DFT results

PBEsol predicts that Cu at the Σ9 (114)[1-10] symmetric tilt grain boundary in bcc W (one solute atom per 0.85 nm²) (remark: the same calculation in r2SCAN missed its lab check) has an E_seg at the most favorable segregation site, relative to a substitutional site in bulk W (negative if bound) of -1.17 eV.